DFT results

Within r2SCAN with HSE06 band edges, a Pm atom occupying a Zn lattice site in α-Zn2V2O7 (growth conditions most conducive to defect formation) (remark: further charges may be stable) is found to have a formation energy at the VBM for charge state +1 of -1.38 eV and a formation energy at the VBM for charge state 0 of 1.61 eV. Within r2SCAN with HSE06 band edges, the Sb vacancy in BaSb2O6 in No. 162 is found to have an acceptor ionization energy (0/-) of 2.71 eV, a charge-state transition level (0/-) under the CBM of 2.12 eV, a charge-state transition level (-/2-) referenced to the VBM of 3.39 eV, a charge-state transition level (-/2-) under the CBM of 1.44 eV, a charge-state transition level (2-/3-) referenced to the VBM of 3.66 eV and a charge-state transition level (2-/3-) under the CBM of 1.17 eV. A (001) slab of Cs2MnSnTe4 (cesium manganese tin telluride) in No. 70 (Cs termination above 2 Te, from the bulk band edges) was studied in r2SCAN+rVV10, where its valence band maximum below the vacuum level equals 4.57 eV. Within DFT (r2SCAN), a (11-20) slab of CoAl6Si2 (cobalt aluminum silicide) in No. 189 (2 Al termination above CoSi2) is found to have an E_vac − EF of 4.31 eV. The (0001) surface of ilmenite-type MgGeO3 in R-3 (ending in Mg over 3 O, from the bulk band edges) was studied in DFT (r2SCAN), where its valence band maximum below the vacuum level equals 5.92 eV. O vacancy in LaTa3O9 in C2/m (site 4i at 0.32 0 0.0) was studied in r2SCAN with HSE06 band edges (remark: further charges may be stable), where its charge-state transition level (2+/+) referenced to the VBM equals 3.79 eV, its charge-state transition level (2+/+) under the CBM equals 0.00 eV, its charge-state transition level (+/0) referenced to the VBM equals 3.79 eV and its donor ionization energy (+/0) equals 0.00 eV. the MgCu2-type HfMo2 (111) surface (3 Mo termination above Hf) was studied in DFT (r2SCAN), where its E_vac − EF equals 4.69 eV. the orthorhombic ZnTa2O6 (001) surface (2 O termination above O, from the bulk band edges) was studied in DFT (r2SCAN), where its electron affinity equals 4.36 eV.